DFT results

lead zirconate titanate 50/50 (No. 123) by TASK (remark: doubtful) -> harmonic mean of the directional hole effective masses 0.532 mₑ
Gd4BiSbN4 (P4/mmm) by DFT-r2SCAN -> mean atomic volume 21.7 Å^3/atom
AlAu (No. 11), +1.5% [001] uniaxial strain by rev-vdW-DF2 -> mean density of states in a window of roughly ±0.2 eV centred on EF 0.242 states/eV per atom
AgPdK5O2 (No. 123), +1% [001] uniaxial strain by DFT (LDA) (remark: doubtful: the gap is so narrow that the bands may be crossed or inverted) -> theoretical bandgap 0.06 eV